Simulation summary

We ran HSEsol on CsCuHgSiS4 (I2_12_12_1) and found that its cell volume per atom is 28 Å³/atom.
We ran r²SCAN on Pd4Be3Si (Im-3m) and found that its average surface energy of the equilibrium crystal shape is 1.47 J/m^2, its Wulff area fraction of the main facet family is 64 %, its Wulff shape flatness is 1, its elongation of the equilibrium morphology is 1, its equilibrium crystal shape (ECS) sphericity Ψ is 0.96 and its E_form (5 nm NP) is -0.380 eV/atom.
When the (10-11) face of Eu2Pd6Si (R-3m) is calculated with RPBE, the O adsorption energy (RPBE) is 0.26 eV, the energy of adsorption of CO (GGA-RPBE) is -1.25 eV and the RPBE-calculated ΔE_ads(O) − ΔE_ads(CO) is 1.51 eV.
When ScGaTe3 (Pnma) is calculated with r²SCAN, the enthalpy of formation is -0.9 eV/atom.
When LiRu9 (P-6m2) is calculated with r²SCAN, the cell volume per atom is 14 Å³/atom.
When FeGa3O6 (P21/m) is calculated with r2SCAN+U, the max. atomic moment is 3.73 Bohr magnetons and the lowest energy among non-FM spin configurations, referenced to FM is -149 meV per magnetic atom.
We ran HSE06 on La5Nd3O12 (I2_13) (remark: 4f moments left out) and found that its magnetization M is 0.0 Bohr magnetons per atom.
When ordered InSb0.75As0.25 (P-43m) is calculated with r2SCAN+rVV10, the computed energy band gap is 0.0 eV.
We ran PBEsol on the (12-2) face of KHf2S4 (P2_1/m) and found that its γ_surf is 0.4 J/m^2.
When La2CdAs2P2 (C222) is calculated with r²SCAN, the magnetization M is 0.0 Bohr magnetons per atom.
We ran r²SCAN on the (01-12) face of Ba6Ca2ZnSe3O18 (P-3m1) and found that its γ_surf is 1.0 J/m^2.
We ran r2SCAN+rVV10 on Ti(CN2)2 (Pbcn) and found that its enthalpy of formation is -0.5 eV/atom.
When KLiAgSbS4 (P-42_1m) is calculated with r²SCAN, the shear modulus G is 13 GPa and the E is 35 GPa.
When the (101) face of YCoAl (Pnma) is calculated with RPBE, the ΔE_ads of undissociated N2 at the RPBE level is -1.08 eV.
When Mn2O2(TeO3) (P-1) is calculated with r2SCAN+U+rVV10, the computed energy band gap is 1.6 eV.
When CsHf2N3 (P6_3/mmc) is calculated with r²SCAN, the K_0 is 140 GPa.
When Zr(TeO3)2 (P4_12_12) is calculated with HSE06, the computed energy band gap is 4.5 eV.
When the (101) face of bismuth tungstate (Bi2WO6) (P2_12_12_1) (slab: large) is calculated with the study of adsorption in HSE06 (starting from r2SCAN's structures), the OH adsorption energy (HSE06) is 1.59 eV.
We ran HSE06 on BaBi7V8O32 (P1) and found that its bandgap calculated with spin–orbit coupling (SOC) is 1.37 eV.
We ran r2SCAN+rVV10 on the (10-1) face of ordered Ba0.5Sr0.5SnSe2 (P2) and found that its γ_surf is 0.3 J/m^2.
When the (001) face of Ti33N40 (P-1) is calculated with r²SCAN, the γ_surf is 1.3 J/m^2.
When the (110) face of silver tantalate (AgTaO3) (Pnma) is calculated with r²SCAN (remark: perhaps lowered by a distortion), the γ_surf is 1.0 J/m^2.
When Cs2TiCl4 (C2/c) is calculated with r2SCAN+U, the magnetization M is 0.0 Bohr magnetons per atom.
When PbYO (P4/nmm) is calculated with r²SCAN, the computed energy band gap is 0.0 eV.
We ran G0W0@r2SCAN on Zn8(NH2)3(OH)2F11 (P1) (start: r²SCAN) and found that its smallest direct energy gap from single-shot GW with r²SCAN orbitals and eigenvalues is 6.74 eV and its G₀W₀/r²SCAN gap difference E_g(direct) − E_g(fundamental) is 0.12 eV.
In experiments on PbCrO4 (P21/c), the formation enthalpy is -930.9 kJ/mol, or -1.608 eV/atom (298.15 K). When monoclinic lead chromate is calculated with r²SCAN, the enthalpy of formation is -1.8 eV/atom.
We ran r2SCAN+rVV10 on Cd6Zn(SH)S6Cl (Pm) and found that its K_0 is 40 GPa.
We ran r2SCAN+D4 on LaHgSb (Cmcm) and found that its magnetization M is 0.0 Bohr magnetons per atom.
When EuMg3(BF4)8 (C2/m) is calculated with HSE06, the computed energy band gap is 4.4 eV.
When Cu7RuV8O32 (C2/m) is calculated with r2SCAN+U+rVV10, the volumetric mass density is 4.86 g/cm3 and the energy relative to the most stable decomposition products is 113 meV/atom.
When BePdSe2 (P4_2/mmc) is calculated with r²SCAN, the enthalpy of formation is -0.6 eV/atom.
When the point defect V(O) in tricalcium phosphate (Ca3(PO4)2) (P-1) is calculated with r2SCAN, against HSE06's band edges, the E_C − E_D is 3.87 eV and the ionization energy of the deepest defect level, measured from the nearer band edge is 3.16 eV.